Computed values

near-interfacial V_O in an amorphous HfO2/In3GaZn2O8 bilayer, both layers amorphous, 0.8 Å into the amorphous HfO2 from interface 1, total charge +2, reaction: H in the O vacancy + H on a nearby anion → the vacancy + H2; HISS (remark: one path at one site in one model; may include a change elsewhere in the stack; the reactants have a lower arrangement; not checked against measurements); forward reaction barrier 0.05 eV; energy of the final state relative to the initial state -0.85 eV
near-interface Ge dangling bond backed by three Ge, GeO2 on Ge(001), 0.9 Å into the Ge from interface 1, total charge 0, reaction: Ge• + H2 → Ge-H + H; hybrid DFT (HSE06) (remark: one path at one site in one model; not checked against measurements); forward reaction barrier 1.47 eV; Ea,rev 0.04 eV; energy of the final state relative to the initial state 1.43 eV
a C dangling bond (backed by three Si) near the interface of SiO2 on the polar faces of 4H-SiC, 0.8 Å into the 4H-SiC from interface 2, the C face, (000-1), of 4H-SiC against SiO2, total charge 0, reaction: C• + H2 → C-H + H; RPBE (remark: one path at one site in one model; the same calculation in HSE06 missed its lab check); forward reaction barrier 0.12 eV
a regular Zn-O bond near the interface of amorphous Al2O3 on amorphous InGa3Zn2O8, 0.5 Å into the amorphous InGa3Zn2O8 from interface 2, total charge 0, reaction: among the atoms of Zn-O + H2O, a step that breaks O-Al, Al-O and O-H and forms In-O, O-Al and O-H; DFT (r2SCAN) (remark: one path at one site in one model; a more direct path may be much lower; not checked against measurements); forward reaction barrier 0.53 eV; Ea,rev 0.30 eV
near-interfacial V_O in an amorphous Al2O3/InGaZnO4 bilayer, both layers amorphous, 1.5 Å into the amorphous InGaZnO4 from interface 1, total charge +1, reaction: H in the O vacancy → the vacancy + H on a nearby anion; hybrid DFT (HSE06) (remark: one path at one site in one model; not checked against measurements); forward reaction barrier 1.38 eV; Ea,rev 1.18 eV; energy of the final state relative to the initial state 0.20 eV
regular As-As bond near the Al2O3/As-terminated In0.5Ga0.5As(001) interface, 1.2 Å into the In0.5Ga0.5As from interface 1, the upper As-terminated (001) face of In0.5Ga0.5As against Al2O3, total charge 0, reaction: among the atoms of As-As + H2, a step that breaks As-As and H-H and forms As-H and As-H; RPBE (remark: one path at one site in one model; a more direct path may be much lower; not checked against measurements); forward reaction barrier 0.98 eV; Ea,rev 0.58 eV
O vacancy near the interface of orthorhombic Hf0.5Zr0.5O2(100) on amorphous Al2O3, 0.0 Å into the amorphous Al2O3 from interface 1, total charge 0, reaction: among the atoms of the O vacancy + H2, a step that breaks Al-H and Al-H and forms Zr-H and Hf-H; DFT (r2SCAN) (remark: one path at one site in one model; a more direct path may be much lower; a higher saddle may be missing; more than one step, with one saddle converged; not checked against measurements); forward reaction barrier 1.07 eV
near-interfacial V_O in an amorphous HfO2/InGaZn4O7 bilayer, both layers amorphous, 1.8 Å into the amorphous InGaZn4O7 from interface 1, total charge +2, reaction: H in the O vacancy + H on a nearby anion → the vacancy + H2; HISS (remark: one path at one site in one model; the reactants have a lower arrangement; not checked against measurements); forward reaction barrier 1.16 eV; energy of the final state relative to the initial state 0.92 eV